orthorhombic Li$_2$Al (space group Cmmm)
functional: r2SCAN
N(E) within ~0.2 eV of E$_F$: 0.259 states/eV per atom

tetragonal ordered In$_{0.5}$Al$_{0.5}$Au (space group P4/mmm)
functional: HSE06
N(E) within ~0.2 eV of E$_F$: 0.324 states/eV per atom
Fermi-surface average of v$_F$: 11.34 10⁵ m/s

MoTiSiGe3 (space group C2), -0.75% biaxial strain in the (010) plane
functional: r2SCAN+SOC
N(E) within ~0.2 eV of E$_F$: 0.366 states/eV per atom
E$_{strained}$ − E$_{unstrained}$: 1.657 meV per atom
mean biaxial stress (tension positive): -2.695 GPa

monoclinic Ir$_2$Rh$_2$Cu (space group Cm)
functional: HSE06
N(E) within ~0.2 eV of E$_F$: 0.748 states/eV per atom

Ba2Al (space group I4/mmm)
functional: LDA
remark: doubtful: it relaxed to a cell whose proportions differ from the given one's by over 8%
N(E) within ~0.2 eV of E$_F$: 0.639 states/eV per atom
Fermi-surface average of v$_F$: 4.942 10⁵ m/s

tetragonal HfZrRu$_2$Sb$_2$ (space group P-4m2), +1.2% uniaxial deformation along [110]
functional: HSE06
N(E) within ~0.2 eV of E$_F$: 1.013 states/eV per atom
E$_{strained}$ − E$_{unstrained}$: 1.343 meV per atom
uniaxial stress (+ tensile, − compressive): 1.836 GPa

cubic V$_3$Fe (space group Pm-3n), -2.25% biaxial strain in (001), no Poisson relaxation
functional: AM05
N(E) within ~0.2 eV of E$_F$: 0.763 states/eV per atom
E$_{strained}$ − E$_{unstrained}$: 23.75 meV per atom
mean biaxial stress (tension positive): -14.50 GPa

tetragonal Ti$_2$ZnNi$_3$Al$_2$ (space group P-4m2)
functional: r2SCAN+rVV10
N(E) within ~0.2 eV of E$_F$: 0.531 states/eV per atom

trigonal BaSrCu$_2$Zn$_2$ (space group P-3m1)
functional: r2SCAN
remark: doubtful
N(E) within ~0.2 eV of E$_F$: 0.577 states/eV per atom

MoRe8 (space group I4/mmm)
functional: vdW-DF3-opt2
N(E) within ~0.2 eV of E$_F$: 1.041 states/eV per atom

trigonal BaSi2 (space group P-3m1)
functional: r2SCAN+D3(BJ)
N(E) within ~0.2 eV of E$_F$: 0.304 states/eV per atom
Fermi-surface average of v$_F$: 5.904 10⁵ m/s

tetragonal CdAu$_2$Al (space group P4/mmm)
functional: r2SCAN+SOC
N(E) within ~0.2 eV of E$_F$: 0.238 states/eV per atom
Fermi-surface average of v$_F$: 11.68 10⁵ m/s

Cd2Fe3Si (space group R-3m)
functional: LDA
N(E) within ~0.2 eV of E$_F$: 0.798 states/eV per atom
spin polarization near the Fermi level: -49.86 %
max. atomic spin moment m$_s$: 1.765 μB

L12 HfPt$_3$ (space group Pm-3m), -2.25% (001) biaxial strain
functional: SG4
N(E) within ~0.2 eV of E$_F$: 0.067 states/eV per atom
E$_{strained}$ − E$_{unstrained}$: 22.15 meV per atom
mean biaxial stress (tension positive): -10.40 GPa

MoAu3Zn2 (space group P4/mmm)
functional: LDA (VWN)
N(E) within ~0.2 eV of E$_F$: 0.435 states/eV per atom

Ti$_2$ZnN MAX phase, +1% (0001) biaxial strain
functional: r2SCAN+rVV10
N(E) within ~0.2 eV of E$_F$: 0.448 states/eV per atom
E$_{strained}$ − E$_{unstrained}$: 2.677 meV per atom
mean biaxial stress (tension positive): 3.517 GPa

SrNiAuCd (space group R3m), +3% biaxial strain in the (11-20) plane
functional: LDA
N(E) within ~0.2 eV of E$_F$: 0.471 states/eV per atom
Fermi-surface average of v$_F$: 5.261 10⁵ m/s
mean biaxial stress (tension positive): 2.268 GPa

rhombohedral Ta$_2$RuAl$_3$ (space group R-3m)
functional: LAK
N(E) within ~0.2 eV of E$_F$: 0.672 states/eV per atom

cubic SrLaAgAl (space group F-43m)
functional: HSE06
N(E) within ~0.2 eV of E$_F$: 0.668 states/eV per atom
Fermi-surface average of v$_F$: 4.227 10⁵ m/s
G$_{Hill}$: 20.39 GPa
Hill Young's modulus E$_H$: 52.41 GPa
elastic stiffness coefficient c$_{11}$: 56.29 GPa
elastic stiffness coefficient c$_{12}$: 32.82 GPa

TiMoSi3C5 (space group P3m1)
functional: HSE06
N(E) within ~0.2 eV of E$_F$: 0.208 states/eV per atom

tetragonal HfTiHg (space group P4/nmm), lattice fixed to that of HfTiAg
functional: optB88-vdW
N(E) within ~0.2 eV of E$_F$: 0.993 states/eV per atom

hexagonal Zr$_2$PtPdAl$_2$ (space group P-6m2)
functional: r2SCAN
N(E) within ~0.2 eV of E$_F$: 0.565 states/eV per atom
G$_{Hill}$: 48.68 GPa
Hill Young's modulus E$_H$: 131.1 GPa
elastic stiffness coefficient c$_{11}$: 266.0 GPa
elastic stiffness coefficient c$_{12}$: 116.6 GPa
elastic stiffness coefficient c$_{13}$: 111.7 GPa

InAlZn2 (space group P4/mmm)
functional: HSE06
N(E) within ~0.2 eV of E$_F$: 0.302 states/eV per atom

trigonal HfMoSi$_2$C$_4$ (space group P3m1)
functional: SOGGA11
remark: doubtful: the average over energy may be far from the value at the Fermi level itself, and can even change the other way
N(E) within ~0.2 eV of E$_F$: 0.331 states/eV per atom